Calculated properties

An O atom (bonded to 1 In, 2 Ga and 1 Zn at 1.88 to 2.23 Å) in low-density amorphous InGaZnO<sub>4</sub> (5.53 g/cm³) (defect-free, quenched sample 2) was studied in r²SCAN with semicore states (remark: such values missed their lab check; a learned potential made the glass), where its ¹⁷O quadrupole coupling C_Q (eQV_zz/h) equals 2.92 MHz.